Computed values

Zn substituting for Cd in CdAlSbTe (R3m) (1 in 7) was studied in MACE-MPA-0+D3(BJ) (machine-learned potential), where its substitution energy E_sub equals -0.07 eV.
Mg substituting for Cu in T′-La2CuO4 (I4/mmm) (1 in 5) was studied in HSE06 hybrid DFT, where its substitution energy E_sub equals -3.65 eV.
Cd-site Bi (Bi_Cd) in CdHg2ZnS4 (P3m1) (1 in 4) was studied in vdW-DF3-opt2 (remark: doubtful: it includes the strain energy of another functional's geometry), where its substitution energy E_sub equals 1.86 eV.
Br substituting for O (3-fold site) in SnSiO4 (Cmmm) (1 in 16) was studied in r2SCAN meta-GGA, where its substitution energy E_sub equals 6.34 eV.
Within DFT (PBEsol), Li substituting for Ag in PdAg3 (P63/mmc) (1 in 18) is found to have a substitution energy E_sub of -0.64 eV.
Within PET-OMat-S (machine-learned potential), Sn-site Ag (Ag_Sn) in cubic barium metastannate (1 in 7) is found to have a substitution energy E_sub of 6.39 eV.
Within rVV10, Se-site Ga (Ga_Se) (site 1 of 2) in selenium disulphide (SeS2) (P1) (1 in 12) is found to have a substitution energy E_sub of 0.02 eV.
Within DFT (PBEsol), Cu-site Ge (Ge_Cu) in Cu3Au-type PdCu3 (1 in 24) is found to have a substitution energy E_sub of -1.00 eV.
O-site S (S_O) in Cs2Rb2OBr2 (I4/mmm) (1 in 5) was studied in SevenNet-0 (machine-learned potential), where its substitution energy E_sub equals 0.63 eV.
Within r2SCAN meta-GGA, Mo-site La (La_Mo) in molybdenum mononitride (MoN) (P3m1) (1 in 18) is found to have a substitution energy E_sub of 0.79 eV.
Hg-site In (In_Hg) in Na2HgSnSe4 (I-4) (1 in 4) was studied in r2SCAN+D3(BJ) (remark: doubtful: it includes the strain energy of another functional's geometry), where its substitution energy E_sub equals -0.23 eV.
Li substituting for Si (site 1 of 2) in SiO2 (P212121) (1 in 8) was studied in DFT (PBEsol), where its substitution energy E_sub equals 10.70 eV.